{"compound": "monoclinic Pb2FeMn3F12", "space_group": "C2, no. 5", "method": "SCAN+rVV10", "largest spin moment on one atom [μB]": 4.599}
{"compound": "orthorhombic K2SI3Br3", "space_group": "Fmm2, no. 42", "system": "+0.8% equibiaxial strain in (001)", "method": "r²SCAN+D3(BJ)", "mean electron mass [m_e]": 0.31}
{"compound": "monoclinic Rh5Ge", "space_group": "C2/m, no. 12", "system": "-1.5% equibiaxial strain in (001)", "method": "MACE-MPA-0 (machine-learned potential)", "volume [Å³/atom]": 13.8}
{"compound": "InAl5PSb5", "space_group": "P3m1", "method": "PET-OMat-S (machine-learned potential)", "volume [Å³/atom]": 29.5}
{"compound": "V4NO", "space_group": "I41md", "method": "optB86b-vdW", "remark": "doubtful: it includes the strain energy of another functional's geometry", "energy of formation [eV/atom]": -1.17}
{"compound": "Au6In2SnSb", "space_group": "P-6m2", "method": "r²SCAN-L", "density of states within about 0.2 eV of the Fermi level [states/eV per atom]": 0.475}
{"compound": "BaTiSe3", "space_group": "I4/mcm", "method": "GGA-PBEsol", "density of states within about 0.2 eV of the Fermi level [states/eV per atom]": 0.108}
{"compound": "trigonal Pt2NbSSe5", "space_group": "P3m1, no. 156", "method": "r²SCAN", "remark": "doubtful: it includes the strain energy of another functional's geometry", "energy of formation [eV/atom]": -0.60}